| Crystal | Symmetry | Case | Method | Surface formation energy [J/m2] |
|---|---|---|---|---|
| rhombohedral Li1 N3 Zr2 | R3m | (01-18) facet | r2SCAN | 1.34 |
| monoclinic As2 O5 | C2/c | (010) facet | r²SCAN+rVV10 | 0.59 |
| Al15Ti8IrO40 | P1 | (110) surface | r2SCAN | 1.34 |
| monoclinic As1 Ge5 Nb3 | C2 | (13-1) facet | r²SCAN+rVV10 | 1.54 |
| ZrTi4N6 | Cmcm | (001) surface | r2SCAN | 1.85 |
| cubic Al1 Ni2 O4 | Fd-3m | (310) facet | r2SCAN | 1.54 |
| CaMnSi2O6 | C2/c | (010) surface | r²SCAN+U | 0.96 |
| monoclinic Ba1 O7 Ti3 | C2/c | (111) facet | r2SCAN | 0.93 |
| tetragonal Ge1 Hf1 Zr2 | P4_2/n | (130) facet | r2SCAN | 1.88 |
| monoclinic N6 Zr5 | C2/m | (10-1) facet | r2SCAN | 1.32 |
| Ni6RuZn | P4/mmm | (001) surface | r2SCAN | 2.19 |
| zinc-blende InBi | - | (211) facet | r²SCAN+rVV10 | 0.51 |
| alpha-SnS | Pnma | (101) facet | r²SCAN+rVV10 | 0.27 |
| hexagonal Ca3 K2 P7 Rh9 | P-6 | (12-30) facet | r²SCAN+rVV10 | 1.10 |
| cation-ordered orthorhombic ZnTiN2 | - | (110) facet | r²SCAN+rVV10 | 1.88 |
| orthorhombic Al1 Hf1 O6 Ta1 | Pbcn | (010) facet | r2SCAN | 1.47 |